crystal, symmetry, case, experiment, functional, remark, result
N3NbVZr, "Cm, No. 8", -, -, r2SCAN+SOC, -, cell volume per atom 11 Å^3/atom
CaINSr, "P-6m2, No. 187", -, -, GGA-PBEsol, -, C33 92.69 GPa; C44 27.32 GPa; Poisson's ratio (Hill) 0.249; polycrystalline P-wave velocity 4.458 km/s; transverse wave speed cT in a polycrystalline solid 2.579 km/s; Debye characteristic temperature from elastic data 295.2 K
HfO4Zn2, "C2/m, No. 12", ε_biax = +1% in the (010) plane, -, DD-RSH-CAM+SOC, -, calculated band gap 6.1 eV
C3NbSiTa, "P3m1, No. 156", -, -, PET-OMat-S (machine-learned potential), -, cell volume per atom 13 Å^3/atom
InRh2Y2, "Immm, No. 71", -, -, r2SCAN+D3(BJ), -, E_form -0.9 eV/atom
BLiO4Ti, "I-4, No. 82", -, -, r²SCAN, -, CBM effective mass 3.19 m_e
AlB2Ga2Sb5, "Cm, No. 8", -, -, MS-PBEl, -, cell volume per atom 25 Å^3/atom
Cu2Ir, "Immm, No. 71", -, -, r2SCAN-L, -, density of states within about 0.2 eV of the Fermi energy 0.710 states/eV per atom; average band velocity magnitude at EF 4.500 10⁵ m/s
Sr4SbAs, Cmcm, -, -, MACE-MPA-0 (machine-learned potential), -, transverse wave speed cT in a polycrystalline solid 2.050 km/s; Debye characteristic temperature from elastic data 205.5 K
SrZrO3, R3c, -, SrZrO3 (Pnma): density = 5.48 g/cm³, GGA-PBEsol, -, calculated density 5.466 g cm⁻³; average nearest-neighbor distance 2.171 Å; unit cell dimension a 5.816 Å; c lattice constant 14.11 Å; average distance from the Sr site to its 6 nearest neighbors 2.706 Å
AuBa2P, "Fm-3m, No. 225", "ε_biax = +1.5% in the (111) plane, all other strains zero", -, GGA-PBEsol, doubtful, direction-averaged optical dielectric constant 19.60; long-wavelength index of refraction (isotropic average) 4.427
TiW3, "Pm-3n, No. 223", -, -, GGA-PBEsol, -, cell volume per atom 16 Å^3/atom
Ba4LiZn, "P4/mmm, No. 123", -, -, PET-OMat-S (machine-learned potential), without LO-TO splitting, top zone-centre optical mode 212 cm^-1
Li2MnSe4Sn, "I-4, No. 82", ε_biax = +3% in the (001) plane, -, GGA-PBEsol, -, net magnetic moment μ 0.0 μ_B/atom
Au5Pd3Pt4, "Cm, No. 8", -, -, DFT-LDA, -, density of states within about 0.4 eV of the Fermi energy 0.926 states/eV per atom
CdMg3O4, "C2/m, No. 12", -, -, GGA-PBEsol, -, ε(0) 14
LaPdMnGe2, I-4m2, "+2% biaxial strain in the (110) plane, other dimensions held", -, HSE, -, density of states within about 0.2 eV of the Fermi energy 0.252 states/eV per atom; spin polarization near the Fermi level 8.80 %; maximum site-projected spin moment 4.361 μB; strain energy per atom 10.38 meV per atom; direction-averaged in-plane stress σip (positive for tension) 4.007 GPa
Cd2Pb4Se5Te, "P-3m1, No. 164", -, -, GGA-PBEsol, -, Hill-averaged shear modulus GH 26.44 GPa; aggregate Young's modulus Y (VRH) 68.68 GPa; C11 89.35 GPa; C12 37.70 GPa; C13 44.08 GPa
SrMgGaGe2, I-4m2, -, -, r²SCAN, -, basal-plane ρλ 35.51 10⁻¹⁶ Ω m²; ρλ figure of merit for c-axis transport 9.848 10⁻¹⁶ Ω m²; Poisson's ratio (Hill) 0.318; polycrystalline P-wave velocity 4.114 km/s; transverse wave speed cT in a polycrystalline solid 2.126 km/s; Debye characteristic temperature from elastic data 251.4 K
LaTi2Zn4, "I4/mmm, No. 139", -, -, r²SCAN, -, e-ph resistivity at 300 K (I ∥ ab) 35.88 μΩ cm; e-ph resistivity at 300 K (I ∥ c) 17.33 μΩ cm; EPC constant λ 0.298; electron mean free path at 300 K 5.690 nm
BiCuSr, "P-6m2, No. 187", -, -, GGA-PBEsol, -, E_form -0.5 eV/atom
Cu3Sn, "P63/mmc, No. 194", "ε_biax = +3% in the (11-20) plane, all other strains zero", -, r2SCAN+rVV10, -, density of states within about 0.2 eV of the Fermi energy 0.284 states/eV per atom; strain energy per atom 20.50 meV per atom; direction-averaged in-plane stress σip (positive for tension) 7.267 GPa
Hf2RhZr, "P4/mmm, No. 123", -, -, r²SCAN, -, B0 132 GPa
SbTeY2, "R3m, No. 160", -, -, r²SCAN, -, electron-phonon resistivity at 300 K 63 μΩ cm
L10 AuPd, "P4/mmm, No. 123", -, -, r²SCAN, -, calculated density 15.47 g cm⁻³; average nearest-neighbor distance 2.766 Å; unit cell dimension a 3.205 Å; c lattice constant 3.171 Å; average distance from the Pd site to its 12 nearest neighbors 2.906 Å
MgZnCd2Te4, Cm, +1.5% biaxial strain in the (010) plane, -, DD-r2SCANH, -, calculated band gap 2.2 eV
Ba2As2O7, Imma, -, -, r²SCAN, without LO-TO splitting, top zone-centre optical mode 811 cm^-1
GeMn2SiY, "I4mm, No. 107", -, -, SevenNet-0 (machine-learned potential), -, softest optical mode frequency at q = 0 (negative if unstable) 131.3 cm^-1
CaMnO6SeSr, "I-4, No. 82", -, -, vdW-DF2, not the ground state, cell volume per atom 12 Å^3/atom
Ac4N2O2Se, "C2/m, No. 12", -, -, HSE, -, directionally averaged hole effective mass (harmonic mean) 0.671 m_e
MgVBr4, P2/m, -, -, rVV10, -, net magnetic moment μ 0.5 μ_B/atom
BaO9Sr2Zr3, "P4/mmm, No. 123", -, -, HSE, doubtful, calculated band gap 4.8 eV